Computed values

r2SCAN predicts that BaNi6Al12 in R-3m has a plasma frequency of 3.38 eV, a rms Fermi velocity of 5.60 ×10⁵ m/s, a resistivity times mean free path of 25.6 ×10⁻¹⁶ Ω m², a lowest plasma frequency of 3.18 eV, a highest plasma frequency of 3.75 eV and a resistivity times mean free path along best axis of 22.5 ×10⁻¹⁶ Ω m².
r2SCAN predicts that orthorhombic Fe4ZrGe2 in Pnnm, orthorhombic has a plasma frequency of 3.11 eV, a rms Fermi velocity of 3.61 ×10⁵ m/s, a resistivity times mean free path of 21.3 ×10⁻¹⁶ Ω m², a lowest plasma frequency of 2.71 eV, a highest plasma frequency of 3.45 eV and a resistivity times mean free path along best axis of 16.9 ×10⁻¹⁶ Ω m².
r2SCAN predicts that Y2CuAu3Si4 in P-4m2 has a plasma frequency of 3.62 eV, a rms Fermi velocity of 6.18 ×10⁵ m/s, a resistivity times mean free path of 24.9 ×10⁻¹⁶ Ω m², a lowest plasma frequency of 2.10 eV, a highest plasma frequency of 4.17 eV and a resistivity times mean free path along best axis of 19.1 ×10⁻¹⁶ Ω m².
r2SCAN gives tetragonal GaZn3La in I4mm, tetragonal a plasma frequency of 5.39 eV, a rms Fermi velocity of 7.70 ×10⁵ m/s, a resistivity times mean free path of 13.6 ×10⁻¹⁶ Ω m², a lowest plasma frequency of 5.32 eV, a highest plasma frequency of 5.53 eV and a resistivity times mean free path along best axis of 13.3 ×10⁻¹⁶ Ω m².
r2SCAN gives tetragonal Ir6CrMo in P4/mmm, tetragonal a plasma frequency of 6.00 eV, a rms Fermi velocity of 5.88 ×10⁵ m/s, a resistivity times mean free path of 8.68 ×10⁻¹⁶ Ω m², a lowest plasma frequency of 5.94 eV, a highest plasma frequency of 6.04 eV and a resistivity times mean free path along best axis of 8.58 ×10⁻¹⁶ Ω m².
r2SCAN predicts that monoclinic Ga2In3Ca2 in C2/m, monoclinic has a plasma frequency of 5.12 eV, a rms Fermi velocity of 7.65 ×10⁵ m/s, a resistivity times mean free path of 15.1 ×10⁻¹⁶ Ω m², a lowest plasma frequency of 3.96 eV, a highest plasma frequency of 5.89 eV and a resistivity times mean free path along best axis of 12.2 ×10⁻¹⁶ Ω m².
r2SCAN predicts that orthorhombic CrZrSi2 in Immm, orthorhombic has a plasma frequency of 1.97 eV, a rms Fermi velocity of 2.44 ×10⁵ m/s, a resistivity times mean free path of 33.4 ×10⁻¹⁶ Ω m², a lowest plasma frequency of 1.83 eV, a highest plasma frequency of 2.18 eV and a resistivity times mean free path along best axis of 26.5 ×10⁻¹⁶ Ω m².
r2SCAN predicts that orthorhombic WNbB2 in Pmc21, orthorhombic has a plasma frequency of 5.68 eV, a rms Fermi velocity of 5.85 ×10⁵ m/s, a resistivity times mean free path of 10.2 ×10⁻¹⁶ Ω m², a lowest plasma frequency of 5.25 eV, a highest plasma frequency of 6.24 eV and a resistivity times mean free path along best axis of 9.04 ×10⁻¹⁶ Ω m².
r2SCAN predicts that Ni2RuAl3 in P4/mmm has a plasma frequency of 5.19 eV, a rms Fermi velocity of 6.27 ×10⁵ m/s, a resistivity times mean free path of 12.0 ×10⁻¹⁶ Ω m², a lowest plasma frequency of 3.68 eV, a highest plasma frequency of 5.80 eV and a resistivity times mean free path along best axis of 9.46 ×10⁻¹⁶ Ω m².
r2SCAN gives tetragonal In5Se in P4/mmm, tetragonal a plasma frequency of 5.11 eV, a rms Fermi velocity of 8.60 ×10⁵ m/s, a resistivity times mean free path of 17.7 ×10⁻¹⁶ Ω m², a lowest plasma frequency of 4.02 eV, a highest plasma frequency of 5.58 eV and a resistivity times mean free path along best axis of 14.9 ×10⁻¹⁶ Ω m².
r2SCAN gives orthorhombic PdAg3F8 in C222, orthorhombic a plasma frequency of 0.66 eV, a rms Fermi velocity of 0.73 ×10⁵ m/s, a resistivity times mean free path of 114 ×10⁻¹⁶ Ω m², a lowest plasma frequency of 0.29 eV, a highest plasma frequency of 0.82 eV and a resistivity times mean free path along best axis of 89.0 ×10⁻¹⁶ Ω m².
r2SCAN gives La4Mg in R-3m a plasma frequency of 3.14 eV, a rms Fermi velocity of 2.92 ×10⁵ m/s, a resistivity times mean free path of 16.3 ×10⁻¹⁶ Ω m², a lowest plasma frequency of 3.06 eV, a highest plasma frequency of 3.30 eV and a resistivity times mean free path along best axis of 15.8 ×10⁻¹⁶ Ω m².
r2SCAN predicts that orthorhombic ZnAuNbTa in Cmm2, orthorhombic has a plasma frequency of 5.14 eV, a rms Fermi velocity of 5.81 ×10⁵ m/s, a resistivity times mean free path of 11.9 ×10⁻¹⁶ Ω m², a lowest plasma frequency of 4.31 eV, a highest plasma frequency of 5.53 eV and a resistivity times mean free path along best axis of 9.97 ×10⁻¹⁶ Ω m².
r2SCAN gives triclinic Au7Pd4 in P-1, triclinic a plasma frequency of 6.00 eV, a rms Fermi velocity of 8.93 ×10⁵ m/s, a resistivity times mean free path of 12.7 ×10⁻¹⁶ Ω m², a lowest plasma frequency of 5.50 eV, a highest plasma frequency of 6.45 eV and a resistivity times mean free path along best axis of 11.3 ×10⁻¹⁶ Ω m².
r2SCAN predicts that Ti4MnFe in P4/mmm has a plasma frequency of 3.20 eV, a rms Fermi velocity of 3.64 ×10⁵ m/s, a resistivity times mean free path of 18.4 ×10⁻¹⁶ Ω m², a lowest plasma frequency of 2.34 eV, a highest plasma frequency of 3.55 eV and a resistivity times mean free path along best axis of 14.9 ×10⁻¹⁶ Ω m².
r2SCAN gives orthorhombic Al3Ca7N2 in Cmmm, orthorhombic a plasma frequency of 3.05 eV, a rms Fermi velocity of 4.38 ×10⁵ m/s, a resistivity times mean free path of 24.1 ×10⁻¹⁶ Ω m², a lowest plasma frequency of 2.43 eV, a highest plasma frequency of 3.37 eV and a resistivity times mean free path along best axis of 19.8 ×10⁻¹⁶ Ω m².
r2SCAN gives orthorhombic IrNiY2Si4 in Amm2, orthorhombic a plasma frequency of 4.53 eV, a rms Fermi velocity of 5.87 ×10⁵ m/s, a resistivity times mean free path of 15.1 ×10⁻¹⁶ Ω m², a lowest plasma frequency of 2.59 eV, a highest plasma frequency of 5.31 eV and a resistivity times mean free path along best axis of 10.8 ×10⁻¹⁶ Ω m².
r2SCAN predicts that tetragonal Pt9NbY2 in P4/mmm, tetragonal has a plasma frequency of 3.10 eV, a rms Fermi velocity of 4.42 ×10⁵ m/s, a resistivity times mean free path of 26.3 ×10⁻¹⁶ Ω m², a lowest plasma frequency of 2.99 eV, a highest plasma frequency of 3.15 eV and a resistivity times mean free path along best axis of 25.9 ×10⁻¹⁶ Ω m².
r2SCAN gives CsCl-type GaIr a plasma frequency of 4.84 eV, a rms Fermi velocity of 7.21 ×10⁵ m/s and a resistivity times mean free path of 18.9 ×10⁻¹⁶ Ω m².
r2SCAN gives AgAu3Ga2 in C2/c a plasma frequency of 5.80 eV, a rms Fermi velocity of 9.30 ×10⁵ m/s, a resistivity times mean free path of 14.3 ×10⁻¹⁶ Ω m², a lowest plasma frequency of 4.81 eV, a highest plasma frequency of 6.83 eV and a resistivity times mean free path along best axis of 10.7 ×10⁻¹⁶ Ω m².
r2SCAN predicts that tetragonal InMoNb2 in P4/mmm, tetragonal has a plasma frequency of 4.38 eV, a rms Fermi velocity of 4.41 ×10⁵ m/s, a resistivity times mean free path of 12.1 ×10⁻¹⁶ Ω m², a lowest plasma frequency of 3.31 eV, a highest plasma frequency of 4.82 eV and a resistivity times mean free path along best axis of 10.5 ×10⁻¹⁶ Ω m².
r2SCAN gives tetragonal Cu3RhSr2Ge4 in P-4m2, tetragonal a plasma frequency of 4.91 eV, a rms Fermi velocity of 6.05 ×10⁵ m/s, a resistivity times mean free path of 13.3 ×10⁻¹⁶ Ω m², a lowest plasma frequency of 2.06 eV, a highest plasma frequency of 5.83 eV and a resistivity times mean free path along best axis of 9.51 ×10⁻¹⁶ Ω m².
r2SCAN gives tetragonal Al2AgIr2NiTi2 in P-4m2, tetragonal a plasma frequency of 2.42 eV, a rms Fermi velocity of 2.54 ×10⁵ m/s, a resistivity times mean free path of 23.5 ×10⁻¹⁶ Ω m², a lowest plasma frequency of 2.36 eV, a highest plasma frequency of 2.45 eV and a resistivity times mean free path along best axis of 23.2 ×10⁻¹⁶ Ω m².
r2SCAN gives CaMn2C2 in Fddd a plasma frequency of 2.14 eV, a rms Fermi velocity of 2.07 ×10⁵ m/s, a resistivity times mean free path of 23.7 ×10⁻¹⁶ Ω m², a lowest plasma frequency of 2.07 eV, a highest plasma frequency of 2.26 eV and a resistivity times mean free path along best axis of 20.0 ×10⁻¹⁶ Ω m².
r2SCAN gives tetragonal Cu3Pd12Ti in P4/mmm, tetragonal a plasma frequency of 4.02 eV, a rms Fermi velocity of 2.98 ×10⁵ m/s, a resistivity times mean free path of 11.1 ×10⁻¹⁶ Ω m², a lowest plasma frequency of 3.24 eV, a highest plasma frequency of 4.36 eV and a resistivity times mean free path along best axis of 9.48 ×10⁻¹⁶ Ω m².
r2SCAN gives Y6RuIr5 in Immm a plasma frequency of 4.60 eV, a rms Fermi velocity of 7.64 ×10⁵ m/s, a resistivity times mean free path of 19.3 ×10⁻¹⁶ Ω m², a lowest plasma frequency of 4.29 eV, a highest plasma frequency of 4.76 eV and a resistivity times mean free path along best axis of 18.8 ×10⁻¹⁶ Ω m².
r2SCAN predicts that tetragonal Sn2Mg4Ba in P42/mnm, tetragonal has a plasma frequency of 2.78 eV, a rms Fermi velocity of 4.41 ×10⁵ m/s, a resistivity times mean free path of 30.9 ×10⁻¹⁶ Ω m², a lowest plasma frequency of 2.51 eV, a highest plasma frequency of 2.91 eV and a resistivity times mean free path along best axis of 30.7 ×10⁻¹⁶ Ω m².
r2SCAN gives tetragonal In2FeLa6 in I4/mmm, tetragonal a plasma frequency of 2.52 eV, a rms Fermi velocity of 3.15 ×10⁵ m/s, a resistivity times mean free path of 26.0 ×10⁻¹⁶ Ω m², a lowest plasma frequency of 2.02 eV, a highest plasma frequency of 2.74 eV and a resistivity times mean free path along best axis of 22.9 ×10⁻¹⁶ Ω m².
r2SCAN gives tetragonal Pd5Mg2Sb2 in P4/mmm, tetragonal a plasma frequency of 4.30 eV, a rms Fermi velocity of 6.57 ×10⁵ m/s, a resistivity times mean free path of 18.8 ×10⁻¹⁶ Ω m², a lowest plasma frequency of 4.16 eV, a highest plasma frequency of 4.37 eV and a resistivity times mean free path along best axis of 17.5 ×10⁻¹⁶ Ω m².
r2SCAN gives trigonal ZrU2Li6N6 in P-31m, trigonal a plasma frequency of 1.57 eV, a rms Fermi velocity of 1.55 ×10⁵ m/s, a resistivity times mean free path of 37.9 ×10⁻¹⁶ Ω m², a lowest plasma frequency of 0.12 eV, a highest plasma frequency of 1.93 eV and a resistivity times mean free path along best axis of 25.3 ×10⁻¹⁶ Ω m².
r2SCAN predicts that cubic AlCoSi in F-43m, cubic has a plasma frequency of 6.80 eV, a rms Fermi velocity of 6.19 ×10⁵ m/s and a resistivity times mean free path of 6.93 ×10⁻¹⁶ Ω m².
r2SCAN predicts that cubic HoH2 in Fm-3m, cubic has a plasma frequency of 4.93 eV, a rms Fermi velocity of 7.21 ×10⁵ m/s and a resistivity times mean free path of 14.7 ×10⁻¹⁶ Ω m².